Relaxed structures from a DFT study of Au on Ga's site at the perfect screw dislocation in GaAs (F-43m)

They can include metastable forms and reference structures, such as a clean host or a free molecule. Learned potentials proposed many of the starting structures, and made any amorphous part.

The defect in the dipole's cell (As288AuGa287), relaxed in r2SCAN:
576
Lattice="21.2493 -19.6576 2.0034 20.655 19.6576 -2.0062 0 0 16.0337" pbc="T T T"
Ga 30.097 10.232 -0.971
As 13.837 9.326 -0.754
As 27.763 9.471 -0.753
Ga 13.821 6.874 -0.681
As 25.451 6.194 -0.559
As 20.763 9.473 -0.615
Ga 16.172 10.124 -0.579
Ga 23.077 10.277 -0.588
Ga 25.441 13.566 -0.602
As 18.491 6.119 -0.505
Ga 20.779 7.02 -0.485
As 16.191 12.594 -0.545
As 23.131 12.736 -0.512
Ga 18.509 13.432 -0.46
Ga 18.532 3.669 -0.363
As 18.457 15.91 -0.314
Ga 20.747 16.79 -0.296
Ga 40.733 0.404 0.025
As 20.665 19.24 -0.031
Ga 5.791 0.485 0.113
Ga 29.995 0.556 0.3
As 25.701 -3.651 0.389
Ga 14.123 -2.96 0.381
As 5.685 2.925 0.386
Ga 35.98 3.602 0.434
Ga 28.016 -2.807 0.472
As 33.672 2.728 0.605
Ga 8.001 3.696 0.621
As 11.854 -3.887 0.692
As 8.005 6.163 0.734
As 30.411 -6.947 0.839
Ga 11.812 -6.302 0.772
Ga 31.281 6.954 0.905
As 10.338 9.398 0.981
As 31.287 9.411 0.98
As 9.46 -6.97 1.119
Ga 10.326 6.937 1.063
Ga 32.723 -6.154 1.202
As 28.933 6.257 1.215
Ga 12.675 10.164 1.207
As 32.705 -3.668 1.296
As 12.703 2.754 1.328
Ga 28.946 3.835 1.294
Ga 26.58 10.284 1.289
As 14.96 6.032 1.37
Ga 24.274 7.02 1.448
As 17.302 9.258 1.419
As 24.248 9.474 1.416
As 26.614 12.745 1.362
Ga 15.009 13.428 1.43
Ga 7.048 -2.763 1.525
Ga 15.002 3.591 1.52
As 21.956 6.198 1.526
Ga 17.26 6.848 1.477
Au 19.597 10.233 1.471
As 19.749 12.723 1.529
Ga 21.998 13.594 1.517
As 4.75 -3.63 1.582
Ga 35.041 -2.937 1.59
As 26.657 2.913 1.579
As 10.703 -0.581 1.659
As 19.703 2.855 1.68
Ga 21.994 3.734 1.669
As 21.936 16.031 1.683
As 34.893 -0.49 1.908
Ga 12.936 0.348 1.92
Ga 26.605 0.445 1.898
As 17.502 -0.454 2.024
As 24.338 -0.389 1.985
Ga 2.288 0.445 2.004
Ga 19.793 0.407 1.971
Ga 37.219 0.366 2.01
As 6.961 -0.328 2.097
As 20.006 -16.804 2.293
Ga 22.309 -15.949 2.308
As 22.197 -3.689 2.288
Ga 17.57 -2.905 2.275
Ga 24.497 -2.831 2.326
As 22.282 -13.495 2.445
As 19.923 -6.988 2.442
Ga 22.233 -6.143 2.446
As 15.27 -3.755 2.404
As 37.17 2.809 2.39
Ga 4.534 3.736 2.408
Ga 17.623 -12.745 2.492
Ga 24.594 -12.658 2.518
As 17.619 -10.286 2.543
As 24.593 -10.2 2.547
Ga 19.932 -9.444 2.492
Ga 15.28 -6.208 2.539
As 15.308 -13.589 2.592
As 26.914 -6.901 2.605
As 29.271 -3.626 2.611
Ga 10.608 -2.923 2.612
Ga 26.907 -9.357 2.679
As 9.171 3.013 2.723
Ga 32.474 3.634 2.743
Ga 12.963 -9.479 2.759
As 12.97 -7.03 2.773
Ga 29.247 -6.096 2.784
As 32.473 6.1 2.834
Ga 30.029 0.606 2.906
Ga 30.1 10.247 3.034
Ga 9.078 0.608 3.068
As 11.513 6.103 3.138
As 33.937 -7.041 3.198
Ga 8.287 -6.102 3.187
Ga 11.521 3.635 3.229
As 30.125 3.011 3.251
Ga 13.832 6.908 3.336
Ga 27.767 7.014 3.273
As 13.838 9.369 3.263
As 27.768 9.469 3.26
As 8.313 -3.632 3.363
Ga 31.571 -2.916 3.36
As 25.45 6.199 3.441
Ga 16.187 10.15 3.395
Ga 23.067 10.271 3.445
As 16.19 12.616 3.434
Ga 25.434 13.557 3.411
As 18.484 6.102 3.5
Ga 20.774 7.009 3.524
As 23.123 12.728 3.502
Ga 18.509 13.466 3.52
As 36.234 -3.77 3.571
Ga 3.577 -2.797 3.648
As 16.211 2.8 3.585
Ga 25.478 3.745 3.564
As 20.755 9.463 3.558
Ga 38.534 -2.918 3.701
As 23.174 2.902 3.685
Ga 18.521 3.652 3.654
As 18.442 15.935 3.692
Ga 20.736 16.804 3.722
As 27.909 -0.331 3.878
As 38.461 -0.461 3.952
As 3.401 -0.366 3.994
As 20.958 -0.421 3.998
Ga 16.261 0.366 3.969
Ga 40.75 0.404 4.003
Ga 23.232 0.451 3.968
As 20.641 19.251 3.999
As 13.934 -0.49 4.071
Ga 33.902 0.364 4.058
Ga 5.666 0.458 4.078
As 23.48 -16.765 4.288
Ga 18.825 -15.999 4.33
As 18.738 -3.727 4.293
Ga 21.037 -2.87 4.263
As 31.667 -0.57 4.314
Ga 18.762 -6.18 4.44
As 25.693 -3.635 4.391
Ga 14.078 -2.932 4.39
Ga 27.995 -2.766 4.446
As 5.713 2.921 4.397
As 18.799 -13.543 4.475
As 25.759 -13.469 4.528
Ga 21.111 -12.696 4.458
As 21.105 -10.239 4.498
Ga 23.42 -9.397 4.534
As 16.454 -7.023 4.528
As 23.413 -6.939 4.474
Ga 35.983 3.63 4.457
Ga 14.142 -12.766 4.641
Ga 16.455 -9.478 4.564
Ga 25.728 -6.095 4.564
As 33.679 2.781 4.644
Ga 28.073 -12.65 4.7
As 14.144 -10.313 4.711
As 28.078 -10.198 4.705
As 11.744 -3.667 4.678
Ga 7.999 3.84 4.683
Ga 11.759 -6.151 4.773
As 7.985 6.261 4.759
Ga 30.406 -9.422 4.933
As 30.419 -6.967 4.85
Ga 31.276 6.937 4.904
As 10.342 9.413 4.99
As 31.282 9.398 4.978
As 9.45 -6.947 5.135
Ga 10.331 6.955 5.072
Ga 32.776 -6.303 5.194
As 28.954 6.164 5.233
Ga 12.672 10.179 5.249
As 32.813 -3.887 5.278
Ga 26.596 10.294 5.292
As 12.717 2.73 5.369
Ga 28.951 3.698 5.351
As 15.007 6.068 5.379
As 17.328 9.369 5.44
As 24.281 9.46 5.424
As 26.605 12.745 5.376
Ga 15.012 13.429 5.434
Ga 7.067 -2.806 5.504
Ga 15.024 3.605 5.536
As 21.969 6.167 5.528
Ga 17.323 6.912 5.485
Ga 24.28 7.003 5.455
As 19.635 12.675 5.546
Ga 21.944 13.525 5.529
As 4.755 -3.646 5.586
Ga 35.085 -2.965 5.59
As 26.635 2.928 5.585
Ga 19.642 10.214 5.554
Ga 9.044 0.558 5.675
As 19.706 2.847 5.687
Ga 22.004 3.712 5.67
As 21.917 15.982 5.685
As 35.143 -0.513 5.934
Ga 19.778 0.399 5.949
Ga 26.74 0.488 5.86
As 17.497 -0.464 5.972
As 6.837 -0.384 6.027
As 24.436 -0.375 5.985
Ga 37.383 0.373 6.02
Ga 12.85 0.326 6.133
Ga 2.282 0.448 6.053
As 20.007 -16.806 6.297
Ga 22.309 -15.957 6.312
As 22.211 -3.68 6.303
Ga 17.561 -2.911 6.269
Ga 24.513 -2.818 6.341
As 15.262 -3.764 6.385
As 37.196 2.809 6.39
Ga 4.531 3.736 6.392
As 22.285 -13.501 6.452
Ga 17.628 -12.734 6.504
Ga 24.596 -12.659 6.527
Ga 19.936 -9.437 6.504
As 19.93 -6.981 6.455
Ga 15.277 -6.217 6.534
Ga 22.241 -6.136 6.457
As 15.314 -13.57 6.611
As 17.623 -10.277 6.556
As 24.59 -10.205 6.554
As 26.904 -6.924 6.607
As 29.227 -3.651 6.588
Ga 12.956 -9.485 6.73
Ga 26.909 -9.381 6.681
As 12.96 -7.031 6.719
As 9.17 2.872 6.655
Ga 29.226 -6.109 6.779
Ga 10.613 -3.016 6.826
Ga 32.432 3.64 6.784
As 32.456 6.105 6.848
As 31.65 -0.593 6.906
Ga 30.105 10.232 7.04
As 10.697 -0.591 7.085
As 11.505 6.101 7.139
Ga 8.272 -6.106 7.209
Ga 31.568 -3.019 7.162
Ga 11.479 3.639 7.206
Ga 27.766 7.02 7.246
As 33.932 -7.026 7.262
As 30.121 2.871 7.335
Ga 13.837 6.886 7.34
As 13.839 9.339 7.271
As 27.774 9.467 7.255
As 8.276 -3.649 7.404
As 25.457 6.186 7.448
Ga 16.152 10.172 7.42
Ga 25.433 13.56 7.424
As 18.508 6.12 7.514
Ga 20.819 6.962 7.536
As 20.821 9.415 7.528
Ga 23.127 10.265 7.451
As 16.161 12.628 7.457
As 23.118 12.722 7.511
Ga 18.466 13.483 7.548
As 36.228 -3.772 7.602
As 16.239 2.814 7.601
Ga 25.476 3.731 7.6
Ga 38.523 -2.908 7.72
Ga 3.565 -2.82 7.65
As 23.172 2.89 7.693
Ga 18.538 3.67 7.658
As 18.442 15.935 7.697
Ga 20.742 16.788 7.723
Ga 33.806 0.323 7.857
Ga 23.227 0.439 7.942
As 38.454 -0.46 8.022
As 3.489 -0.377 8.006
As 20.933 -0.42 7.992
As 27.784 -0.385 7.964
Ga 16.427 0.379 7.971
Ga 40.733 0.407 8.045
As 20.664 19.237 7.989
As 14.187 -0.507 8.057
Ga 5.792 0.487 8.13
As 23.474 -16.76 8.302
Ga 18.837 -15.988 8.339
As 18.724 -3.722 8.298
Ga 21.025 -2.868 8.267
Ga 29.995 0.556 8.316
Ga 18.753 -6.177 8.447
As 25.701 -3.65 8.404
Ga 14.124 -2.957 8.399
As 5.688 2.926 8.403
Ga 35.978 3.606 8.448
As 18.807 -13.536 8.482
As 25.762 -13.466 8.541
Ga 21.117 -12.694 8.464
As 21.109 -10.24 8.506
Ga 23.421 -9.399 8.544
As 16.441 -7.017 8.537
As 23.414 -6.944 8.485
Ga 28.016 -2.806 8.488
Ga 16.445 -9.474 8.573
Ga 25.729 -6.105 8.572
As 33.671 2.73 8.62
Ga 8.003 3.698 8.638
Ga 14.128 -12.75 8.653
Ga 28.07 -12.627 8.745
As 14.123 -10.287 8.718
As 28.078 -10.177 8.73
As 11.856 -3.884 8.71
Ga 11.814 -6.3 8.789
As 8.006 6.164 8.751
Ga 30.413 -9.408 8.946
As 30.413 -6.944 8.852
Ga 31.283 6.953 8.921
As 10.332 9.4 8.999
As 31.291 9.411 8.995
As 9.463 -6.971 9.135
Ga 10.327 6.939 9.08
Ga 32.726 -6.15 9.211
As 28.935 6.255 9.231
Ga 12.662 10.171 9.226
As 32.704 -3.665 9.309
As 12.725 2.782 9.347
Ga 28.948 3.833 9.311
Ga 26.622 10.281 9.305
As 15.015 6.089 9.39
As 17.32 9.377 9.441
As 24.306 9.456 9.433
As 26.621 12.743 9.378
Ga 14.987 13.444 9.446
Ga 7.043 -2.767 9.545
Ga 15.029 3.631 9.537
As 21.992 6.148 9.543
Ga 17.33 6.921 9.492
Ga 24.3 7 9.464
Ga 19.631 10.221 9.491
As 19.626 12.676 9.544
Ga 21.936 13.516 9.539
As 4.742 -3.637 9.602
Ga 35.04 -2.934 9.597
As 26.658 2.912 9.596
As 10.712 -0.57 9.677
As 19.709 2.848 9.698
Ga 22.011 3.697 9.685
As 21.901 15.969 9.698
As 34.893 -0.488 9.921
Ga 12.946 0.367 9.935
Ga 26.606 0.442 9.916
As 17.503 -0.455 10.041
As 24.338 -0.389 10.003
Ga 2.285 0.442 10.022
Ga 19.795 0.403 9.987
Ga 37.217 0.374 10.023
As 6.958 -0.332 10.114
As 20.007 -16.801 10.312
Ga 22.31 -15.948 10.327
As 22.198 -3.689 10.305
Ga 17.571 -2.905 10.291
Ga 24.499 -2.831 10.344
As 15.272 -3.755 10.42
As 37.168 2.814 10.405
Ga 4.533 3.733 10.425
As 22.283 -13.494 10.462
Ga 17.623 -12.744 10.509
Ga 24.594 -12.657 10.536
Ga 19.932 -9.444 10.509
As 19.924 -6.988 10.458
Ga 22.234 -6.143 10.462
As 15.307 -13.586 10.607
As 17.618 -10.286 10.559
As 24.594 -10.198 10.563
As 26.917 -6.899 10.622
Ga 15.282 -6.208 10.555
As 29.272 -3.624 10.628
Ga 10.614 -2.916 10.629
Ga 26.908 -9.355 10.696
As 9.173 3.012 10.739
Ga 12.966 -9.48 10.774
As 12.972 -7.03 10.789
Ga 29.251 -6.094 10.801
Ga 32.476 3.633 10.761
Ga 30.029 0.606 10.924
As 32.474 6.1 10.853
Ga 9.075 0.607 11.084
Ga 30.115 10.247 11.053
As 33.924 -7.035 11.216
Ga 8.292 -6.1 11.204
Ga 11.521 3.639 11.246
As 11.518 6.106 11.152
As 30.126 3.011 11.269
Ga 27.777 7.013 11.292
As 13.824 9.375 11.28
As 27.788 9.467 11.282
As 8.317 -3.629 11.379
Ga 31.572 -2.916 11.377
Ga 13.837 6.914 11.351
Ga 16.145 10.183 11.425
Ga 23.126 10.254 11.449
Ga 25.43 13.549 11.422
As 18.499 6.11 11.518
As 25.461 6.194 11.467
Ga 20.811 6.955 11.531
As 20.817 9.406 11.45
As 16.15 12.64 11.465
As 23.118 12.71 11.512
As 36.225 -3.759 11.587
As 16.215 2.807 11.601
Ga 25.485 3.739 11.585
Ga 18.458 13.488 11.552
Ga 38.522 -2.902 11.716
Ga 3.546 -2.832 11.665
As 23.181 2.897 11.713
Ga 18.525 3.656 11.665
As 18.429 15.942 11.705
Ga 20.73 16.794 11.735
As 27.91 -0.33 11.897
As 38.457 -0.451 11.967
As 3.386 -0.393 12.009
As 20.96 -0.422 12.016
Ga 16.263 0.369 11.983
Ga 23.235 0.445 11.993
Ga 40.749 0.405 12.019
As 20.637 19.243 12.012
As 13.936 -0.485 12.086
Ga 5.653 0.44 12.093
Ga 33.903 0.36 12.075
As 23.48 -16.767 12.306
Ga 18.824 -15.997 12.347
As 18.739 -3.728 12.309
Ga 21.038 -2.872 12.281
As 31.667 -0.571 12.332
As 25.693 -3.632 12.41
Ga 14.08 -2.929 12.405
As 5.706 2.908 12.412
As 18.799 -13.54 12.492
As 25.759 -13.471 12.545
Ga 21.111 -12.695 12.475
As 21.105 -10.238 12.515
As 16.455 -7.024 12.545
As 23.414 -6.938 12.492
Ga 18.763 -6.181 12.457
Ga 27.997 -2.766 12.465
Ga 35.983 3.627 12.475
Ga 16.456 -9.478 12.581
Ga 23.42 -9.396 12.552
Ga 25.73 -6.093 12.582
Ga 14.143 -12.766 12.659
Ga 28.071 -12.652 12.716
As 14.145 -10.314 12.729
As 28.073 -10.199 12.722
As 11.748 -3.665 12.694
As 33.68 2.778 12.661
Ga 7.993 3.832 12.696
Ga 11.763 -6.15 12.789
As 7.981 6.254 12.773
As 30.418 -6.968 12.87
Ga 31.279 6.938 12.923
Ga 30.399 -9.422 12.952
As 10.332 9.409 13.007
As 31.286 9.399 13.003
Ga 10.326 6.951 13.084
As 9.456 -6.947 13.15
Ga 32.774 -6.303 13.221
As 32.811 -3.887 13.299
As 28.956 6.165 13.256
Ga 12.66 10.173 13.269
Ga 26.603 10.292 13.308
As 12.715 2.729 13.384
Ga 28.954 3.699 13.371
As 15.004 6.067 13.392
As 17.32 9.371 13.432
As 24.291 9.459 13.441
Ga 19.639 10.207 13.422
As 26.609 12.744 13.386
Ga 7.062 -2.811 13.518
Ga 17.319 6.914 13.496
Ga 24.284 7.004 13.477
As 19.64 12.668 13.53
Ga 15.006 13.421 13.487
Ga 21.948 13.522 13.54
As 4.748 -3.655 13.6
Ga 35.083 -2.969 13.615
As 26.637 2.93 13.609
Ga 15.023 3.604 13.552
As 21.97 6.174 13.557
Ga 9.038 0.552 13.689
As 19.706 2.849 13.701
Ga 22.002 3.715 13.695
As 21.916 15.979 13.696
Ga 26.742 0.49 13.88
As 17.497 -0.465 13.986
As 35.142 -0.517 13.955
As 6.831 -0.391 14.043
As 24.436 -0.371 14.01
Ga 19.778 0.4 13.964
Ga 37.382 0.367 14.04
Ga 12.849 0.325 14.15
Ga 2.277 0.442 14.068
As 20.007 -16.806 14.314
Ga 22.308 -15.957 14.328
As 22.211 -3.678 14.321
Ga 17.562 -2.912 14.285
As 15.263 -3.765 14.4
Ga 24.513 -2.816 14.362
As 37.196 2.805 14.409
Ga 4.529 3.732 14.407
As 22.285 -13.501 14.468
Ga 17.628 -12.734 14.521
Ga 24.596 -12.66 14.544
Ga 19.937 -9.436 14.521
As 19.93 -6.98 14.472
Ga 15.278 -6.218 14.55
Ga 22.241 -6.135 14.475
As 15.315 -13.572 14.63
As 17.623 -10.277 14.574
As 24.589 -10.205 14.571
As 26.903 -6.925 14.625
As 29.227 -3.652 14.607
Ga 26.907 -9.383 14.699
As 12.961 -7.031 14.736
As 9.162 2.864 14.67
Ga 12.959 -9.486 14.75
Ga 29.225 -6.11 14.799
Ga 10.613 -3.018 14.84
Ga 32.433 3.639 14.803
As 31.65 -0.594 14.926
As 32.457 6.104 14.868
As 10.694 -0.593 15.099
Ga 8.274 -6.107 15.222
Ga 31.567 -3.02 15.184
Ga 11.469 3.629 15.219
As 11.492 6.091 15.151
As 33.927 -7.031 15.291
Ga 27.761 7.025 15.267
As 8.277 -3.651 15.417
As 30.122 2.872 15.354
As 36.225 -3.777 15.632
As 16.234 2.808 15.616
Ga 25.474 3.739 15.621
Ga 38.522 -2.923 15.745
Ga 3.564 -2.822 15.666
As 23.166 2.905 15.72
Ga 33.805 0.321 15.878
As 38.456 -0.47 16.044
As 3.487 -0.377 16.021
As 20.932 -0.416 16.009
As 27.785 -0.385 15.983
Ga 16.426 0.374 15.986
Ga 23.223 0.45 15.964
As 14.185 -0.511 16.074
As 23.472 -16.765 16.317
As 18.723 -3.72 16.315
Ga 21.024 -2.866 16.285
Ga 18.837 -15.989 16.355
As 18.807 -13.537 16.499
Ga 21.116 -12.695 16.481
As 21.108 -10.24 16.523
As 23.413 -6.944 16.502
Ga 18.753 -6.176 16.465
As 25.762 -13.47 16.557
Ga 16.446 -9.473 16.591
Ga 23.42 -9.399 16.561
As 16.441 -7.016 16.555
Ga 25.727 -6.106 16.59
Ga 14.129 -12.751 16.672
As 14.125 -10.287 16.738
As 28.076 -10.18 16.748
Ga 28.069 -12.63 16.76
Ga 30.41 -9.412 16.964
